DFT results

Calculations on WNbSeTe3 [P3m1] with DFT-r2SCAN yield a N(E) within ~0.4 eV of EF of 0.462 states/eV per atom.
With DFT-HSE06, we obtain for Y₂Co₆Al₃B [P6̄m2, #187] (using the Y₂Ir₆Al₃B cell parameters) a N(E) within ~0.4 eV of EF of 0.328 states/eV per atom, an electron spin polarization in an energy window around EF of 39.28 % and a largest local magnetic moment (spin contribution) of 1.847 Bohr magnetons.
With rVV10, we obtain for HfNbSe₄ [P3̄m1, #164] a N(E) within ~0.4 eV of EF of 0.403 states/eV per atom.
Calculations on HfAlNbN3 [P-3m1] (P-3m1 order with 0% unlike pairs) with DFT-r2SCAN yield a N(E) within ~0.4 eV of EF of 0.258 states/eV per atom and a total energy with respect to the P3m1-ordered phase of -8.833 meV per atom.
Calculations on MoNbS₄ [Pmma, #51] with DFT (LDA) yield a N(E) within ~0.4 eV of EF of 0.539 states/eV per atom.
Calculations on SrCaAgMg [Cm, #8] with DFT-r2SCAN yield a N(E) within ~0.4 eV of EF of 0.717 states/eV per atom, a Voigt–Reuss–Hill shear modulus of 8.12 GPa, a modulus of elasticity (Hill average) of 21.98 GPa, a highest Γ-point phonon frequency of the simulation cell of 211.0 cm^-1, a total energy with respect to the Pm-ordered phase of -0.320 meV per atom and a Poisson's ratio (Voigt–Reuss–Hill average) of 0.354.
With DFT-PBEsol, we obtain for Y2Mo2O7 [Fd-3m] (at 5 GPa) a N(E) within ~0.4 eV of EF of 0.314 states/eV per atom, an electron spin polarization in an energy window around EF of 75.21 % and a largest local magnetic moment (spin contribution) of 1.677 Bohr magnetons.
With DFT-r2SCAN, we obtain for Hf₃ZrSe₈ [Pmmm, #47] a N(E) within ~0.4 eV of EF of 0.286 states/eV per atom.
With DFT-PBEsol, we obtain for Y₃Co₇Ni₂ [R3̄m, #166] a N(E) within ~0.4 eV of EF of 1.234 states/eV per atom, an electron spin polarization in an energy window around EF of -46.85 %, a Voigt–Reuss–Hill shear modulus of 49.50 GPa, a modulus of elasticity (Hill average) of 133.2 GPa, an elastic constant C11 of 209.6 GPa and an elastic constant C12 of 123.9 GPa.
With SCAN, we obtain for MgYPd₄SnPb [C2/m, #12] a N(E) within ~0.4 eV of EF of 0.405 states/eV per atom.
Calculations on ReSnTeS₂Se [Cm, #8] (biaxial ε∥ = -3%, (010) plane) with DFT-PBEsol yield a N(E) within ~0.4 eV of EF of 0.415 states/eV per atom, an E_strained − E_unstrained of 12.05 meV per atom and an average in-plane stress (tensile positive) of -2.944 GPa.
With MS1, we obtain for C₁₀H₆Br₂AgCl₄N₂ [P1̄, #2] (at p = 1 GPa) (remark: doubtful: the average over energy may be far from the value at the Fermi level itself, and can even change the other way) a N(E) within ~0.4 eV of EF of 0.113 states/eV per atom.